First-principles data

Q: What does HSEsol give for ordered NaMg₀.₅Hg₀.₅F₃ (R3) (+1% strain along [11̄00], no Poisson relaxation)?
A: The calculated energy band gap is 4.90 eV.

Task: estimate the r2SCAN-L result for W₂MoH₃ (Cmcm).
Answer: atomic volume 8.8 Å^3/atom